DFT results

## bare Ag(111), ordered monolayer of the thiol C11H22S (R-SH → RS* + ½ H2, R = undec-10-enyl), 4.63 molecules per nm², 1 per cell
optB88-vdW on rev-vdW-DF2 geometries results
remark: not checked against measurements; noisy by about 0.05 eV
work function of the uncoated surface: 4.80 eV

## bare (0001) surface of θ-TaN ending in an Ta layer, ordered monolayer of the carboxylic acid C9H18O2 (R-COOH → RCOO* + ½ H2, R = octyl), 2-molecule cell, 5.38 molecules/nm²
r²SCAN+rVV10 on rev-vdW-DF2 geometries results
remark: not checked against measurements
work function of the uncoated surface: 5.24 eV

## pristine (110) facet of Cu, ordered monolayer of the amine C6H7N (R-NH2 → RNH2*, R = phenyl), 2-molecule cell, 3.19 molecules/nm²
r²SCAN+rVV10 on rev-vdW-DF2 geometries results
remark: not checked against measurements
work function of the uncoated surface: 4.56 eV

## pristine (110) facet of Ta, ordered monolayer of the thiol C6HF5S (R-SH → RS* + ½ H2, R = pentafluorophenyl), 2-molecule cell, 3.72 molecules/nm²
BEEF-vdW on rev-vdW-DF2 geometries results
remark: not checked against measurements
work function of the uncoated surface: 5.01 eV

## pristine NiAl(110), ordered monolayer of the thiol C18H38S (R-SH → RS* + ½ H2, R = octadecyl), 2-molecule cell, 3.46 molecules/nm²
optB88-vdW on rev-vdW-DF2 geometries results
remark: not checked against measurements; noisy by about 0.05 eV
work function of the uncoated surface: 4.90 eV

## pristine (111) facet of Al, ordered monolayer of the alcohol C10H5F17O (R-OH → RO* + ½ H2, R = 1H,1H,2H,2H-perfluorodecyl), 1-molecule cell, 2.9 molecules/nm²
BEEF-vdW on rev-vdW-DF2 geometries results
remark: not checked against measurements
work function of the uncoated surface: 4.26 eV

## bare WC(0001), ending in W, ordered monolayer of the thiol C8H18S (R-SH → RS* + ½ H2, R = octyl), 1-molecule cell, 4.55 molecules/nm²
optB88-vdW on rev-vdW-DF2 geometries results
remark: not checked against measurements; noisy by about 0.05 eV
work function of the uncoated surface: 5.07 eV

## bare Rh(111), ordered monolayer of the phosphonic acid C12H24F3O3P (R-PO(OH)2 → RPO3H* + ½ H2, R = 12,12,12-trifluorododecyl), 4.02 molecules per nm², 1 per cell
optB88-vdW on rev-vdW-DF2 geometries results
remark: not checked against measurements; noisy by about 0.05 eV
work function of the uncoated surface: 5.47 eV